Calculated properties

| formula | symmetry | theory | C11 [GPa] | C12 [GPa] | C13 [GPa] | C33 [GPa] | C44 [GPa] |
|---|---|---|---|---|---|---|---|
| CuBiO2 | R-3m | SevenNet-l3i5 (machine-learned potential) | 92.93 | 192.5 | 81.50 | 126.3 | -93.53 |